DFT results

Calculations on an O atom (bonded to 1 In and 2 Ga; 3.02 Å from the defect) at interstitial H (charge -1; as H on metal; nearest metals Zn at 1.7 Å, In at 1.9 Å, Ga at 2.9 Å, In at 3.1 Å and Ga at 3.5 Å) in a-InGaZnO4 model prepared by cooling at 270 K/ps with LAK on r2SCAN geometries (remark: such values missed their lab check; a learned potential made the glass; usually not the lowest form at this charge; includes a lasting rearrangement of the glass) yield an electric quadrupole coupling constant C_Q of the O-17 nucleus of 5.96 MHz.